First-principles data

At the MACE-MPA-0 (machine-learned potential) level, a (100)-oriented TiMoGe$_2$Si$_2$ surface (space group C2, no. 5) (4.2 Å slab) shows a surface energy of 1.31 J/m². According to PBE, Ga substituting for Al (next to 5 Al and 7 Cu) in Cu3Al4 (space group C2/m) (1 in 20) has a density of states within about 0.4 eV of the Fermi level of 0.340 states/eV per atom.